Simulation summary

a single Co adatom on α-cristobalite SiO2(101) with 4.9 Si-CH3 per nm² (unreacted with the surface) was studied in r2SCAN+rVV10 (remark: this method missed its lab check; rests on an intact structure that is metastable against reacting with the surface), where its adatom binding energy E$_{b}$, free-atom reference (positive = bound) equals 0.54 eV.
Within DFT (PBEsol), a single Bi adatom supported on a WSe$_{2}$ monolayer sheet (unreacted with the surface) (remark: the same calculation in r2SCAN+rVV10 missed its lab check) is found to have an adatom binding energy E$_{b}$, free-atom reference (positive = bound) of 0.26 eV.
a single Cu adatom on β-Si3N4(10-10) with 4.5 NH2 and 4.5 NH per nm² (unreacted with the surface) was studied in HSE06+D3(BJ)//r2SCAN+rVV10 (remark: the same calculation in r2SCAN+rVV10 missed its lab check; may include a change of the surface itself), where its adatom binding energy E$_{b}$, free-atom reference (positive = bound) equals 0.99 eV.
Within rev-vdW-DF2, a single Al adatom on Si(111), with one CH3 on each top Si atom (unreacted with the surface) (remark: the same calculation in r2SCAN+rVV10 missed its lab check) is found to have an adatom binding energy E$_{b}$, free-atom reference (positive = bound) of 0.24 eV.
Within rev-vdW-DF2, a single Cu adatom on bare GaN(10-10) (unreacted with the surface) (remark: the same calculation in r2SCAN+rVV10 missed its lab check) is found to have an adatom binding energy E$_{b}$, free-atom reference (positive = bound) of 2.19 eV.
Within DFT (PBEsol), a single Rh adatom on bare θ-TaN(0001), ending in Ta (unreacted with the surface) (remark: the same calculation in r2SCAN+rVV10 missed its lab check) is found to have an adatom binding energy E$_{b}$, free-atom reference (positive = bound) of 7.53 eV.
Within r2SCAN+rVV10, a single Nb adatom on the Ru(0001) surface (unreacted with the surface) (remark: this method missed its lab check) is found to have an adatom binding energy E$_{b}$, free-atom reference (positive = bound) of 6.86 eV.
a single Rh adatom supported on a WS$_{2}$ monolayer sheet (unreacted with the surface) was studied in HSE06+D3(BJ)//r2SCAN+rVV10 (remark: the same calculation in r2SCAN+rVV10 missed its lab check), where its adatom binding energy E$_{b}$, free-atom reference (positive = bound) equals 2.47 eV.
Within rev-vdW-DF2, a single W adatom on a free monolayer of MoS2, with one top S in 16 missing (unreacted with the surface) (remark: the same calculation in r2SCAN+rVV10 missed its lab check) is found to have an adatom binding energy E$_{b}$, free-atom reference (positive = bound) of 5.15 eV.
Within r2SCAN+rVV10, a single In adatom on the Ta(110) surface (unreacted with the surface) (remark: this method missed its lab check) is found to have an adatom binding energy E$_{b}$, free-atom reference (positive = bound) of 3.17 eV.
a single W adatom on bare WC(0001), ending in W (unreacted with the surface) was studied in RPBE (remark: the same calculation in r2SCAN+rVV10 missed its lab check), where its adatom binding energy E$_{b}$, free-atom reference (positive = bound) equals 5.65 eV.
Within rev-vdW-DF2, a single W adatom on Si0.5Ge0.5(100)-(2×1), with one H on each dimer atom (including any reaction with the surface) (remark: the same calculation in r2SCAN+rVV10 missed its lab check; it reacts with the surface, and a lower structure may well be missing) is found to have an adatom binding energy E$_{b}$, free-atom reference (positive = bound) of 4.97 eV.